Relaxed structures from a DFT study of Ga on Al's site at the Al core of the 90° Shockley partial in AlSb (F-43m)

They can include metastable forms and reference structures, such as a clean host or a free molecule. Learned potentials proposed many of the starting structures, and made any amorphous part.

The defect in the dipole's cell (Al287GaSb288), relaxed in r2SCAN:
576
Lattice="21.3824 -21.4636 0.0156 23.9224 21.4636 -0.0279 0 0 17.4789" pbc="T T T"
Sb 22.247 -18.337 0.012
Al 24.747 -17.434 0.015
Sb 24.636 -14.757 0.009
Sb 17.071 -14.741 0.011
Al 19.602 -13.848 0.013
Sb 11.96 -11.169 0.023
Sb 19.564 -11.167 0.01
Al 22.092 -10.278 0.007
Sb 22.128 -7.599 0.008
Sb 29.622 -7.616 0
Al 32.134 -6.755 0.021
Al 9.373 -6.663 0.019
Al 17.096 -6.688 0.001
Al 24.652 -6.701 0.004
Sb 32.194 -4.077 0.022
Sb 9.281 -3.984 0.02
Sb 24.782 -4.02 0.004
Al 4.175 -3.119 0.014
Al 19.793 -3.125 0.001
Al 27.309 -3.114 -0.005
Sb 20.167 -0.464 -0.003
Al 1.232 0.454 0.024
Sb 23.029 3.126 -0.002
Sb 38.587 3.092 0.014
Al 25.565 4.04 -0.002
Al 41.113 4.043 -0.009
Al 18.129 4.08 0.001
Sb 18.203 6.735 0.006
Sb 25.689 6.715 0.001
Sb 33.328 6.655 0.036
Al 20.703 7.615 0
Al 28.224 7.603 0.007
Al 35.872 7.585 0.003
Sb 13.214 10.25 -0.015
Sb 20.727 10.282 0.005
Sb 28.266 10.284 0.002
Al 15.718 11.117 0.027
Al 23.229 11.187 -0.004
Al 30.799 11.18 0.016
Sb 23.189 13.863 -0.007
Sb 30.773 13.865 -0.002
Al 18.183 14.671 -0.009
Al 25.699 14.761 -0.009
Sb 25.582 17.438 -0.019
Al 20.546 18.314 -0.018
Sb 3.785 -0.452 0.092
Al 8.672 0.432 0.069
Al 33.303 3.951 0.09
Sb 15.692 13.777 0.073
Al 34.714 -3.279 0.214
Al 15.098 0.674 0.319
Sb 35.246 -0.667 0.734
Al 12.727 0.662 1.387
Sb 37.891 -0.664 1.934
Sb 13.323 -3.886 2.016
Al 13.263 -6.59 2.116
Sb 31.341 -0.501 2.13
Al 26.472 0.467 2.108
Sb 11.941 3.171 2.051
Al 7.069 4.077 2.14
Al 14.386 4.148 2.147
Al 9.477 7.63 2.118
Sb 18.487 -18.319 2.194
Al 21.002 -17.418 2.197
Sb 20.874 -14.745 2.194
Sb 28.367 -14.725 2.17
Al 15.756 -13.883 2.197
Al 23.388 -13.855 2.192
Sb 15.751 -11.181 2.189
Sb 23.345 -11.179 2.188
Sb 30.829 -11.181 2.165
Al 33.348 -10.362 2.181
Al 18.293 -10.276 2.196
Al 25.854 -10.277 2.189
Al 10.696 -10.227 2.212
Sb 33.337 -7.714 2.187
Sb 18.333 -7.587 2.202
Sb 25.882 -7.604 2.187
Sb 10.71 -7.514 2.2
Al 20.877 -6.701 2.194
Al 28.394 -6.723 2.181
Sb 5.494 -3.993 2.207
Sb 21.012 -4.02 2.2
Sb 28.493 -4.045 2.18
Al 38.258 -3.307 2.191
Al 31.003 -3.177 2.202
Al 15.97 -3.065 2.16
Al 23.555 -3.112 2.184
Al 8.021 -3.039 2.243
Sb 23.912 -0.445 2.167
Al 19.044 0.444 2.218
Al 42.793 0.478 2.152
Sb 4.608 3.117 2.181
Sb 19.298 3.118 2.188
Sb 26.838 3.131 2.171
Al 37.183 3.9 2.196
Al 21.806 4.027 2.188
Al 29.416 4.003 2.181
Sb 37.135 6.619 2.18
Sb 21.927 6.702 2.186
Sb 29.506 6.692 2.185
Sb 14.452 6.79 2.183
Al 16.964 7.605 2.192
Al 24.44 7.615 2.186
Al 32.061 7.569 2.23
Sb 16.974 10.261 2.208
Sb 24.483 10.294 2.185
Sb 32.093 10.276 2.201
Al 19.47 11.159 2.19
Al 27.004 11.196 2.185
Sb 19.43 13.827 2.19
Sb 26.98 13.877 2.179
Al 21.921 14.741 2.179
Al 29.505 14.788 2.185
Sb 21.8 17.415 2.168
Al 24.289 18.33 2.164
Sb 23.93 21.002 2.17
Al 35.831 -6.861 2.3
Sb 16.551 -0.447 2.255
Al 5.107 0.461 2.252
Sb 34.535 3.039 2.325
Sb 35.794 -4.209 2.427
Sb 7.707 -0.366 2.414
Al 33.788 0.459 2.658
Sb 12.769 -0.402 3.925
Al 38.905 0.458 4.236
Sb 14.507 -7.515 4.338
Al 12.166 -2.998 4.261
Sb 27.59 -0.453 4.332
Sb 41.49 -0.459 4.276
Al 30.095 0.464 4.259
Sb 15.553 3.111 4.311
Al 41.108 4.033 4.343
Al 10.74 4.117 4.261
Sb 10.722 6.774 4.292
Al 20.547 18.335 4.345
Sb 22.256 -18.333 4.381
Al 24.757 -17.432 4.383
Sb 17.069 -14.752 4.376
Sb 24.631 -14.761 4.376
Al 19.6 -13.857 4.377
Al 27.131 -13.866 4.37
Sb 11.961 -11.18 4.388
Sb 19.567 -11.178 4.375
Sb 27.078 -11.199 4.37
Al 22.094 -10.286 4.373
Al 29.582 -10.329 4.356
Al 14.488 -10.224 4.364
Sb 29.575 -7.674 4.365
Sb 22.132 -7.609 4.372
Al 32.095 -6.895 4.372
Al 17.072 -6.654 4.384
Al 24.651 -6.703 4.37
Al 9.454 -6.539 4.39
Sb 32.09 -4.258 4.363
Sb 39.483 -4.103 4.404
Sb 17.17 -3.967 4.394
Sb 24.778 -4.027 4.365
Sb 9.484 -3.808 4.393
Al 4.147 -3.131 4.38
Al 19.76 -3.105 4.381
Al 27.298 -3.126 4.361
Sb 3.779 -0.46 4.374
Al 15.27 0.425 4.409
Al 1.254 0.463 4.355
Al 22.71 0.457 4.389
Sb 23.044 3.125 4.369
Sb 30.665 3.097 4.392
Sb 38.563 3.117 4.361
Sb 8.244 3.257 4.357
Al 18.055 4.006 4.364
Al 25.58 4.036 4.359
Sb 33.323 6.644 4.442
Sb 18.17 6.681 4.375
Sb 25.705 6.718 4.364
Al 13.216 7.64 4.364
Al 20.675 7.582 4.369
Al 28.24 7.618 4.365
Al 35.873 7.57 4.373
Sb 13.208 10.289 4.372
Sb 20.712 10.254 4.369
Sb 28.292 10.308 4.365
Al 15.728 11.106 4.401
Al 23.215 11.171 4.369
Al 30.829 11.227 4.375
Sb 15.712 13.755 4.445
Sb 23.178 13.847 4.364
Sb 30.84 13.933 4.363
Al 18.185 14.691 4.385
Al 25.686 14.749 4.361
Sb 25.562 17.423 4.35
Sb 20.153 -0.445 4.454
Al 33.29 3.938 4.51
Al 34.51 -3.305 4.604
Al 8.824 0.666 4.699
Sb 34.009 -0.682 5.141
Al 11.186 0.654 5.778
Sb 31.35 -0.671 6.31
Sb 11.914 3.168 6.43
Sb 30.832 -11.183 6.54
Sb 15.771 -11.148 6.545
Al 13.259 -6.593 6.545
Sb 13.314 -3.886 6.537
Al 30.956 -3.302 6.536
Sb 37.901 -0.509 6.473
Al 26.456 0.483 6.54
Al 42.777 0.463 6.466
Al 14.407 4.036 6.509
Al 21.794 4.013 6.548
Sb 14.438 6.705 6.531
Al 9.484 7.621 6.493
Al 24.437 7.601 6.549
Al 27.001 11.178 6.55
Sb 26.968 13.858 6.544
Al 21.921 14.746 6.547
Al 29.491 14.761 6.542
Sb 21.804 17.425 6.533
Al 24.295 18.339 6.535
Sb 23.956 21.016 6.51
Sb 18.463 -18.332 6.559
Al 20.986 -17.432 6.565
Sb 20.863 -14.756 6.566
Sb 28.365 -14.718 6.571
Al 23.38 -13.866 6.564
Al 15.799 -13.836 6.561
Sb 23.334 -11.191 6.562
Al 18.311 -10.266 6.558
Al 25.843 -10.294 6.553
Al 33.341 -10.332 6.573
Al 10.697 -10.232 6.573
Sb 33.333 -7.681 6.583
Sb 18.349 -7.586 6.552
Sb 25.863 -7.624 6.557
Sb 10.709 -7.52 6.571
Al 35.839 -6.852 6.638
Al 28.375 -6.761 6.553
Al 20.89 -6.702 6.556
Sb 28.443 -4.095 6.554
Sb 5.467 -4.027 6.555
Sb 21.025 -4.027 6.551
Al 38.221 -3.192 6.566
Al 7.982 -3.063 6.558
Al 23.567 -3.118 6.553
Al 15.927 -3.033 6.601
Sb 23.934 -0.454 6.564
Al 4.892 0.45 6.603
Al 18.828 0.451 6.622
Sb 4.603 3.127 6.557
Sb 19.271 3.109 6.554
Sb 26.82 3.145 6.554
Al 29.381 4.035 6.552
Al 37.279 4.022 6.581
Al 7.072 4.085 6.569
Sb 21.92 6.693 6.553
Sb 29.493 6.716 6.559
Sb 37.193 6.707 6.557
Al 16.942 7.576 6.56
Al 32.044 7.6 6.598
Sb 16.966 10.239 6.583
Sb 24.479 10.28 6.551
Sb 32.086 10.298 6.568
Al 19.467 11.133 6.556
Sb 19.44 13.799 6.554
Sb 35.807 -4.198 6.717
Sb 7.378 -0.444 6.657
Sb 34.741 3.09 6.7
Sb 16.216 -0.362 6.77
Al 35.472 0.503 7.021
Sb 11.156 -0.428 8.293
Al 11.797 -3.025 8.624
Al 30.355 0.459 8.613
Al 39.152 0.45 8.605
Al 10.753 4.102 8.628
Sb 24.636 -14.757 8.749
Al 27.125 -13.82 8.743
Sb 19.564 -11.167 8.749
Sb 27.092 -11.156 8.741
Al 14.499 -10.255 8.736
Al 22.092 -10.278 8.746
Al 29.604 -10.285 8.725
Sb 14.54 -7.562 8.708
Sb 22.128 -7.599 8.747
Sb 29.622 -7.617 8.739
Al 17.096 -6.687 8.74
Al 24.652 -6.701 8.744
Sb 39.476 -4.13 8.724
Sb 17.226 -4.011 8.735
Sb 24.782 -4.02 8.743
Al 19.792 -3.125 8.74
Al 27.308 -3.114 8.734
Sb 20.163 -0.463 8.738
Sb 27.764 -0.452 8.661
Sb 41.655 -0.467 8.685
Al 22.69 0.46 8.724
Sb 8.309 3.12 8.721
Sb 23.029 3.126 8.737
Sb 30.698 3.116 8.71
Sb 15.636 3.26 8.731
Al 25.565 4.04 8.737
Al 41.113 4.043 8.731
Al 18.128 4.08 8.742
Sb 18.203 6.735 8.746
Sb 25.688 6.715 8.74
Sb 10.715 6.756 8.675
Al 13.222 7.599 8.714
Al 20.703 7.615 8.74
Al 28.224 7.603 8.746
Al 35.872 7.585 8.742
Sb 13.215 10.251 8.724
Sb 20.727 10.282 8.745
Sb 28.266 10.285 8.742
Al 23.23 11.187 8.736
Sb 23.189 13.863 8.732
Sb 30.772 13.865 8.737
Al 18.184 14.671 8.73
Al 25.699 14.762 8.73
Sb 25.583 17.438 8.72
Al 20.546 18.314 8.721
Sb 22.248 -18.337 8.752
Al 24.748 -17.434 8.753
Sb 17.071 -14.741 8.75
Al 19.602 -13.848 8.752
Sb 11.959 -11.169 8.762
Al 32.134 -6.755 8.761
Al 9.373 -6.664 8.758
Sb 32.193 -4.077 8.761
Sb 9.279 -3.985 8.759
Al 4.175 -3.118 8.754
Sb 3.785 -0.452 8.835
Al 8.666 0.432 8.801
Al 1.232 0.454 8.766
Sb 38.587 3.092 8.753
Al 33.303 3.952 8.829
Sb 33.328 6.656 8.775
Al 15.719 11.117 8.767
Al 30.799 11.18 8.755
Sb 15.692 13.778 8.813
Al 34.713 -3.279 8.953
Al 15.093 0.673 9.061
Sb 35.245 -0.667 9.474
Al 12.729 0.659 10.151
Sb 37.892 -0.664 10.673
Sb 13.323 -3.884 10.76
Al 26.471 0.467 10.847
Sb 11.941 3.173 10.794
Sb 18.487 -18.319 10.933
Al 21.002 -17.418 10.937
Sb 20.874 -14.745 10.933
Sb 28.368 -14.726 10.91
Al 15.756 -13.883 10.936
Al 23.388 -13.854 10.931
Sb 15.751 -11.18 10.929
Sb 23.345 -11.179 10.928
Sb 30.829 -11.179 10.905
Al 33.349 -10.362 10.921
Al 18.293 -10.276 10.936
Al 25.854 -10.277 10.928
Sb 33.337 -7.713 10.926
Sb 18.333 -7.587 10.941
Sb 25.882 -7.604 10.926
Sb 10.71 -7.514 10.939
Al 20.878 -6.701 10.934
Al 28.394 -6.723 10.92
Al 13.264 -6.589 10.858
Sb 5.495 -3.992 10.946
Sb 21.012 -4.02 10.939
Sb 28.493 -4.045 10.919
Al 38.259 -3.307 10.93
Al 31.003 -3.177 10.941
Al 15.97 -3.065 10.9
Al 23.555 -3.112 10.924
Sb 31.341 -0.501 10.869
Sb 23.911 -0.445 10.906
Al 42.793 0.478 10.892
Sb 4.609 3.116 10.922
Sb 19.297 3.117 10.928
Sb 26.838 3.131 10.91
Al 37.183 3.9 10.935
Al 21.806 4.027 10.927
Al 29.416 4.003 10.92
Al 7.07 4.076 10.877
Al 14.387 4.149 10.887
Sb 37.135 6.619 10.919
Sb 21.927 6.702 10.926
Sb 29.506 6.692 10.924
Sb 14.452 6.791 10.924
Al 9.477 7.632 10.857
Al 16.965 7.605 10.932
Al 24.44 7.615 10.926
Sb 16.975 10.262 10.948
Sb 24.483 10.294 10.924
Sb 32.093 10.276 10.94
Al 19.47 11.159 10.929
Al 27.004 11.196 10.925
Sb 19.43 13.827 10.93
Sb 26.98 13.878 10.919
Al 21.921 14.741 10.919
Al 29.506 14.789 10.924
Sb 21.8 17.415 10.907
Al 24.289 18.33 10.903
Sb 23.929 21.002 10.911
Al 10.696 -10.227 10.951
Al 35.831 -6.861 11.039
Al 8.023 -3.04 10.985
Sb 16.544 -0.446 11
Al 19.04 0.444 10.96
Al 5.11 0.462 10.994
Al 32.061 7.569 10.97
Sb 34.535 3.039 11.064
Sb 35.794 -4.208 11.166
Sb 7.717 -0.365 11.157
Al 33.788 0.459 11.397
Sb 12.757 -0.393 12.689
Al 12.166 -2.992 13.006
Sb 41.489 -0.46 13.015
Al 30.095 0.464 12.998
Al 38.904 0.459 12.975
Al 10.751 4.125 13.006
Sb 10.722 6.78 13.032
Sb 22.256 -18.333 13.121
Al 24.757 -17.431 13.123
Sb 17.069 -14.752 13.115
Sb 24.631 -14.76 13.116
Al 19.6 -13.857 13.116
Al 27.131 -13.866 13.11
Sb 11.961 -11.181 13.128
Sb 19.567 -11.178 13.114
Sb 27.078 -11.199 13.109
Al 22.094 -10.286 13.113
Al 29.582 -10.328 13.095
Al 14.489 -10.225 13.104
Sb 29.575 -7.673 13.105
Sb 22.132 -7.609 13.111
Sb 14.508 -7.515 13.078
Al 32.094 -6.895 13.111
Al 17.073 -6.655 13.124
Al 24.651 -6.703 13.109
Al 9.454 -6.541 13.13
Sb 32.09 -4.258 13.102
Sb 39.483 -4.103 13.144
Sb 17.171 -3.967 13.133
Sb 24.778 -4.027 13.104
Sb 9.485 -3.81 13.133
Al 4.147 -3.131 13.12
Al 19.761 -3.106 13.12
Al 27.299 -3.126 13.1
Sb 3.779 -0.46 13.113
Sb 27.591 -0.453 13.071
Al 1.253 0.463 13.094
Al 22.711 0.457 13.129
Sb 15.554 3.112 13.051
Sb 23.045 3.125 13.108
Sb 30.666 3.097 13.132
Sb 38.563 3.117 13.1
Sb 8.251 3.27 13.099
Al 18.055 4.006 13.104
Al 25.581 4.036 13.098
Al 41.107 4.033 13.083
Sb 18.169 6.681 13.115
Sb 25.705 6.718 13.104
Al 13.217 7.641 13.105
Al 20.674 7.582 13.109
Al 28.24 7.618 13.105
Al 35.873 7.57 13.113
Sb 13.209 10.29 13.112
Sb 20.712 10.254 13.109
Sb 28.292 10.308 13.105
Al 15.728 11.106 13.141
Al 23.214 11.171 13.109
Al 30.829 11.227 13.115
Sb 23.178 13.847 13.104
Sb 30.84 13.932 13.103
Al 18.185 14.691 13.124
Al 25.686 14.749 13.1
Sb 25.563 17.423 13.09
Al 20.547 18.335 13.085
Sb 20.154 -0.445 13.193
Al 15.262 0.428 13.156
Al 33.29 3.938 13.249
Sb 33.323 6.644 13.182
Sb 15.712 13.756 13.184
Al 34.51 -3.305 13.344
Al 8.795 0.684 13.454
Sb 34.008 -0.682 13.881
Ga 11.113 0.659 14.481
Sb 31.35 -0.67 15.05
Sb 37.901 -0.509 15.212
Al 42.777 0.463 15.205
Sb 11.907 3.147 15.164
Al 14.399 4.026 15.248
Al 9.484 7.623 15.235
Sb 23.954 21.016 15.249
Sb 18.463 -18.332 15.299
Al 20.986 -17.432 15.304
Sb 20.862 -14.756 15.305
Sb 28.365 -14.716 15.312
Al 23.379 -13.866 15.303
Al 15.8 -13.836 15.3
Sb 23.334 -11.19 15.301
Sb 30.832 -11.182 15.28
Sb 15.771 -11.148 15.285
Al 18.311 -10.266 15.297
Al 25.843 -10.293 15.292
Al 33.341 -10.332 15.313
Al 10.697 -10.232 15.312
Sb 33.333 -7.681 15.322
Sb 18.35 -7.587 15.291
Sb 25.862 -7.623 15.296
Sb 10.709 -7.52 15.311
Al 28.375 -6.76 15.293
Al 20.891 -6.702 15.295
Al 13.26 -6.593 15.285
Sb 28.443 -4.095 15.294
Sb 5.467 -4.029 15.295
Sb 21.025 -4.027 15.29
Sb 13.315 -3.886 15.277
Al 30.956 -3.302 15.276
Al 38.221 -3.192 15.306
Al 7.983 -3.069 15.298
Al 23.568 -3.118 15.292
Al 15.928 -3.033 15.34
Sb 23.936 -0.454 15.303
Al 4.893 0.453 15.339
Al 26.457 0.483 15.279
Sb 4.603 3.128 15.296
Sb 19.272 3.108 15.293
Sb 26.82 3.145 15.293
Al 21.794 4.013 15.287
Al 29.381 4.035 15.291
Al 37.279 4.022 15.321
Al 7.073 4.088 15.314
Sb 14.434 6.698 15.27
Sb 21.92 6.693 15.292
Sb 29.494 6.716 15.299
Sb 37.193 6.706 15.296
Al 16.939 7.573 15.3
Al 24.437 7.6 15.288
Al 32.044 7.6 15.337
Sb 16.965 10.237 15.323
Sb 24.479 10.279 15.29
Sb 32.086 10.297 15.308
Al 19.466 11.132 15.295
Al 27 11.178 15.289
Sb 19.439 13.798 15.294
Sb 26.968 13.857 15.283
Al 21.921 14.746 15.286
Al 29.491 14.76 15.282
Sb 21.803 17.425 15.273
Al 24.295 18.339 15.274
Al 35.839 -6.851 15.378
Sb 7.38 -0.449 15.405
Al 18.831 0.451 15.361
Sb 34.741 3.09 15.439
Sb 35.807 -4.198 15.456
Sb 16.22 -0.363 15.51
Al 35.472 0.503 15.761
Sb 11.153 -0.42 17.004
Al 39.151 0.45 17.345
Sb 14.541 -7.564 17.447
Al 11.796 -3.016 17.359
Sb 27.764 -0.452 17.4
Sb 41.654 -0.467 17.425
Al 30.356 0.459 17.353
Sb 30.698 3.116 17.449
Al 10.754 4.096 17.36
Sb 10.715 6.752 17.414
Al 27.124 -13.818 17.483
Sb 27.092 -11.154 17.48
Al 14.499 -10.257 17.475
Al 29.604 -10.285 17.465
Sb 39.476 -4.13 17.463
Sb 17.227 -4.012 17.474
Al 22.692 0.46 17.463
Sb 8.308 3.119 17.463
Sb 15.638 3.262 17.469
Al 13.221 7.597 17.453
